crystal & case & theory & remark & Fermi contact term for ⁶⁹Ga [MHz] & ⁶⁹Ga anisotropic hyperfine parameter b (A∥ = a + 2b) [MHz] \\
\hline
GaN & nearest-neighbor Mn_{Ga}–P_{N} pair, charge +2, spin 1, about C3v symmetry, nucleus: Ga with 3 N at 1.92 Å and 1 P at 2.27 Å, 3.7 Å from the atom with the most spin, mean of 3 alike & HSE & the isotropic part lacks core polarization & 12.0 & 1.54 \\
beta-Ga2O3 & Li_{Ga}, charge 0, spin 1, on the Ga site with 4 O at a mean 1.84 Å, about C1 symmetry, nucleus: Ga with 6 O at 1.92 to 2.08 Å, 4.41 Å from the atom with the most spin & DD-PBE0 on HSE06 geometries & the isotropic part lacks core polarization & -27.7 & 0.26 \\